Calculated properties

According to PBEsol, tetragonal BaCaTiO4 [I4mm] (lattice parameters set to BaSrTiO4 values) has a mean distance to the closest neighbouring atom of 2.127 Å and a ⟨d<sub>NN</sub>⟩ (Ca site, 9-fold coordination) of 2.679 Å.
According to PBE, Si4C3Ge [Cm] (+2.4% shear strain between [100] and [010]) has a mean distance to the closest neighbouring atom of 1.969 Å, a minimum distance from Ge to its nearest neighbors of 2.247 Å and a longest Ge–neighbour distance in the first coordination sphere of 2.264 Å.